| crystal | system | functional | remark | result |
|---|---|---|---|---|
| a Si dangling bond (backed by two O and one Si) near the interface of SiO2 on Si(111) | 1.4 Å into the amorphous SiO2 from interface 1, total charge 0, reaction: Si• + H2 → Si-H + H | HSE | one path at one site in one model; the released atom ends up bonded, not free; an end point may not be fully relaxed; this method missed its lab check | energy of the initial state relative to the neutral dangling bond alone and H2 in the gas 0.12 eV; reaction energy from separated reactants to separated products 0.71 eV |
| HfO$_{2}$ over a SiO$_{2}$ interfacial layer on Si(110) | Si dangling bond (backed by three Si, a centre of the Pb family) near the interface, 0.9 Å into the Si from interface 1, the upper (110) face of Si against SiO2, total charge 0, reaction: Si• + H2 → Si-H + H | HISS | one path at one site in one model; the released atom ends up bonded, not free; the same calculation in HSE06 missed its lab check | energy of the initial state relative to the neutral dangling bond alone and H2 in the gas 0.39 eV; energy of the transition state relative to the neutral dangling bond alone and H2 in the gas 1.75 eV; energy of the final state relative to the neutral dangling bond alone and H2 in the gas 0.82 eV; reaction energy from separated reactants to separated products 1.45 eV |
| a Ge dangling bond (backed by three Ge) near the interface of GeO2 on Ge(001) | 0.9 Å into the Ge from interface 1, total charge 0, reaction: Ge• + H2 → Ge-H + H | HISS | one path at one site in one model; not checked against measurements | energy of the initial state relative to the neutral dangling bond alone and H2 in the gas 0.11 eV; energy of the transition state relative to the neutral dangling bond alone and H2 in the gas 1.51 eV; energy of the final state relative to the neutral dangling bond alone and H2 in the gas 1.44 eV; reaction energy from separated reactants to separated products 1.37 eV |
| •N≡Ga3 center near the interface of Al$_{2}$SiO$_{5}$ on GaN(0001) | 1.1 Å into the GaN from interface 2, the N face, (000-1), of GaN against Al2SiO5, total charge 0, reaction: among the atoms of N• + H2, a step that breaks N-H and forms N-H | RPBE | one path at one site in one model; not checked against measurements | energy of the initial state relative to the neutral dangling bond alone and H2 in the gas 0.70 eV; energy of the final state relative to the neutral dangling bond alone and H2 in the gas 0.69 eV; reaction energy from separated reactants to separated products 0.02 eV |
| a Ga dangling bond (backed by three N) near the interface of HfO2 on GaN(0001) | 0.7 Å into the GaN from interface 1, the Ga face, (0001), of GaN against HfO2, total charge 0, reaction: Ga• + H2 → Ga-H + H | r2SCAN+rVV10 | one path at one site in one model; the released atom ends up bonded, not free; not checked against measurements | energy of the initial state relative to the neutral dangling bond alone and H2 in the gas 0.10 eV; reaction energy from separated reactants to separated products 1.09 eV |
| a Si dangling bond (backed by two Si and one Ge) near the interface of HfO2/SiO2 on Si0.5Ge0.5(001) strained to Si | 0.6 Å into the Si0.5Ge0.5 from interface 4, the lower (001) face of Si0.5Ge0.5 against SiO2, total charge 0, reaction: Si• + H2 → Si-H + H | HSE | one path at one site in one model; the released atom ends up bonded, not free; this method missed its lab check | energy of the initial state relative to the neutral dangling bond alone and H2 in the gas 0.33 eV; reaction energy from separated reactants to separated products 1.23 eV |
| near-interface Si dangling-bond defect (two Ge neighbors, one O neighbor) in HfO$_{2}$/SiO$_{2}$/strained Si$_{0.75}$Ge$_{0.25}$(001) (lattice-matched in plane to Si) | 0.4 Å into the Si0.75Ge0.25 from interface 4, the lower (001) face of Si0.75Ge0.25 against SiO2, total charge 0, reaction: Si• + H2 → Si-H + H | r2SCAN+rVV10 | one path at one site in one model; the released atom ends up bonded, not free; the same calculation in HSE06 missed its lab check | energy of the initial state relative to the neutral dangling bond alone and H2 in the gas -0.28 eV; energy of the transition state relative to the neutral dangling bond alone and H2 in the gas 0.71 eV; reaction energy from separated reactants to separated products 0.99 eV |
| near-interface indium dangling bond (backed by two phosphorus atoms and one oxygen atom) in a stack of HfO$_{2}$ on indium-terminated InP(001) | 0.9 Å into the InP from interface 2, the lower cation-terminated (001) face of InP against HfO2, total charge 0, reaction: In• + H2 → In-H + H | LC-ωPBE | one path at one site in one model; the dangling bond's spin starts on another atom; the released atom ends up bonded, not free; not checked against measurements | energy of the initial state relative to the neutral dangling bond alone and H2 in the gas 0.05 eV; energy of the transition state relative to the neutral dangling bond alone and H2 in the gas 2.02 eV; energy of the final state relative to the neutral dangling bond alone and H2 in the gas 0.91 eV; reaction energy from separated reactants to separated products 1.68 eV |
| a Si dangling bond (backed by two Si and one O) near the interface of SiO2 on Si0.75Ge0.25(001) strained to Si | 0.7 Å into the Si0.75Ge0.25 from interface 2, total charge 0, reaction: Si• + H2 → Si-H + H | HISS | one path at one site in one model; the released atom ends up bonded, not free; the same calculation in HSE06 missed its lab check | energy of the initial state relative to the neutral dangling bond alone and H2 in the gas 0.56 eV; energy of the transition state relative to the neutral dangling bond alone and H2 in the gas 1.18 eV; energy of the final state relative to the neutral dangling bond alone and H2 in the gas 0.57 eV; reaction energy from separated reactants to separated products 1.13 eV |
| C dangling bond back-bonded to three Si atoms near the interface of SiO$_{2}$ on the polar faces of 4H-SiC (model 3) | 0.8 Å into the 4H-SiC from interface 2, the C face, (000-1), of 4H-SiC against SiO2, total charge 0, reaction: C• + H2 → C-H + H | HSE | one path at one site in one model; this method missed its lab check | energy of the initial state relative to the neutral dangling bond alone and H2 in the gas 0.26 eV; energy of the transition state relative to the neutral dangling bond alone and H2 in the gas 0.85 eV; energy of the final state relative to the neutral dangling bond alone and H2 in the gas 0.30 eV; reaction energy from separated reactants to separated products 0.15 eV |
| an Al dangling bond (backed by three N) near the interface of Si3N4 on the polar faces of Al0.25Ga0.75N | 0.7 Å into the Al0.25Ga0.75N from interface 1, the metal face, (0001), of Al0.25Ga0.75N against Si3N4, total charge 0, reaction: Al• + H2 → Al-H + H | HISS | one path at one site in one model; the H2 is bound to the site; the released atom ends up bonded, not free; not checked against measurements | energy of the initial state relative to the neutral dangling bond alone and H2 in the gas 0.55 eV; energy of the transition state relative to the neutral dangling bond alone and H2 in the gas 1.05 eV; energy of the final state relative to the neutral dangling bond alone and H2 in the gas -0.33 eV; reaction energy from separated reactants to separated products 0.79 eV |
| Ge dangling-bond centre with two Ge and one Si neighbours near the interface of SiO$_{2}$ and relaxed Si$_{0.25}$Ge$_{0.75}$(001) | 0.5 Å into the Si0.25Ge0.75 from interface 2, total charge 0, reaction: Ge• + H2 → Ge-H + H | r2SCAN+rVV10 | one path at one site in one model; the released atom ends up bonded, not free; the same calculation in HSE06 missed its lab check | energy of the initial state relative to the neutral dangling bond alone and H2 in the gas -0.11 eV; reaction energy from separated reactants to separated products 1.44 eV |
| •N≡Ga3 center near the interface of SiO$_{2}$ on GaN(1-100) | 0.7 Å into the GaN from interface 2, total charge 0, reaction: N• + H2 → N-H + H | HISS | one path at one site in one model; not checked against measurements | energy of the initial state relative to the neutral dangling bond alone and H2 in the gas -0.01 eV; energy of the transition state relative to the neutral dangling bond alone and H2 in the gas 0.28 eV; energy of the final state relative to the neutral dangling bond alone and H2 in the gas -0.48 eV; reaction energy from separated reactants to separated products -0.48 eV |
| Si4O5N2 on Si(001) | Si dangling bond (backed by three Si, a model of the Pb1 centre) near the interface, 1.0 Å into the Si from interface 2, total charge 0, reaction: Si• + H2 → Si-H + H | r2SCAN+rVV10 | one path at one site in one model; the released atom ends up bonded, not free; the same calculation in HSE06 missed its lab check | energy of the initial state relative to the neutral dangling bond alone and H2 in the gas 0.26 eV; energy of the transition state relative to the neutral dangling bond alone and H2 in the gas 1.20 eV; energy of the final state relative to the neutral dangling bond alone and H2 in the gas 0.73 eV; reaction energy from separated reactants to separated products 1.29 eV |
| Ge dangling bond bonded to two Si atoms and one Ge atom near the interface between SiO$_{2}$ and fully relaxed Si$_{0.5}$Ge$_{0.5}$(001) | 0.5 Å into the Si0.5Ge0.5 from interface 2, total charge 0, reaction: Ge• + H2 → Ge-H + H | RPBE | one path at one site in one model; the released atom ends up bonded, not free; the reactants have a lower arrangement; the same calculation in HSE06 missed its lab check | energy of the initial state relative to the neutral dangling bond alone and H2 in the gas 0.99 eV |
| Si dangling bond with three Si back-bonds in the near-interface region of Si(001) covered by HfO$_{2}$ | 0.6 Å into the Si from interface 1, the upper (001) face of Si against HfO2, total charge 0, reaction: Si• + H2 → Si-H + H | HSE | one path at one site in one model; the released atom ends up bonded, not free; this method missed its lab check | energy of the initial state relative to the neutral dangling bond alone and H2 in the gas 0.36 eV; energy of the transition state relative to the neutral dangling bond alone and H2 in the gas 1.38 eV; energy of the final state relative to the neutral dangling bond alone and H2 in the gas 0.63 eV; reaction energy from separated reactants to separated products 1.24 eV |
| near-interface Ga dangling bond with three N back-bonds at Al$_{2}$O$_{3}$/Al$_{0.25}$Ga$_{0.75}$N(0001) | 0.9 Å into the Al0.25Ga0.75N from interface 1, the Ga face, (0001), of Al0.25Ga0.75N against Al2O3, total charge 0, reaction: Ga• + H2 → Ga-H + H | LC-ωPBE | one path at one site in one model; not checked against measurements | energy of the initial state relative to the neutral dangling bond alone and H2 in the gas 0.91 eV; energy of the transition state relative to the neutral dangling bond alone and H2 in the gas 1.49 eV; reaction energy from separated reactants to separated products 1.12 eV |
| Ge dangling bond with three Ge back-bonds in the near-interface region of Ge(001) covered by HfO$_{2}$ | 0.7 Å into the Ge from interface 2, the lower (001) face of Ge against HfO2, total charge 0, reaction: Ge• + H2 → Ge-H + H | LC-ωPBE | one path at one site in one model; the released atom ends up bonded, not free; an end point may not be fully relaxed; may include a change elsewhere in the stack; the path dips below its start; not checked against measurements | energy of the initial state relative to the neutral dangling bond alone and H2 in the gas 0.38 eV |
| Si dangling bond with three Si back-bonds in the near-interface region of Si(001) covered by Si$_{2}$N$_{2}$O | 1.0 Å into the Si from interface 2, total charge 0, reaction: Si• + H2 → Si-H + H | r2SCAN+rVV10 | one path at one site in one model; the released atom ends up bonded, not free; an end point may not be fully relaxed; the same calculation in HSE06 missed its lab check | energy of the initial state relative to the neutral dangling bond alone and H2 in the gas 0.49 eV; energy of the transition state relative to the neutral dangling bond alone and H2 in the gas 1.28 eV; reaction energy from separated reactants to separated products 1.33 eV |
| •N≡Ga3 center near the interface of Al$_{2}$O$_{3}$ on GaN(0001) | 1.1 Å into the GaN from interface 2, the N face, (000-1), of GaN against Al2O3, total charge 0, reaction: N• + H2 → N-H + H | LC-ωPBE | one path at one site in one model; the start was held apart, and is no minimum; the released atom ends up bonded, not free; not checked against measurements | energy of the initial state relative to the neutral dangling bond alone and H2 in the gas 0.71 eV |
| near-interface Ge dangling bond (back bonds: 2 Ge, 1 O) in SiO$_{2}$ on Ge(001) | 0.6 Å into the Ge from interface 1, total charge 0, reaction: Ge• + H2 → Ge-H + H | HSE | one path at one site in one model; the released atom ends up bonded, not free; not checked against measurements | energy of the initial state relative to the neutral dangling bond alone and H2 in the gas 0.19 eV; energy of the transition state relative to the neutral dangling bond alone and H2 in the gas 1.06 eV; reaction energy from separated reactants to separated products 1.40 eV |
| unsaturated bond on a C atom bonded to three Si atoms, close to the interface of Al$_{2}$O$_{3}$ on 4H-SiC(0001) | 0.9 Å into the 4H-SiC from interface 2, the C face, (000-1), of 4H-SiC against Al2O3, total charge 0, reaction: C• + H2 → C-H + H | r2SCAN+rVV10 | one path at one site in one model; the released atom ends up bonded, not free; the start is hardly a minimum; the same calculation in HSE06 missed its lab check | energy of the initial state relative to the neutral dangling bond alone and H2 in the gas 0.77 eV |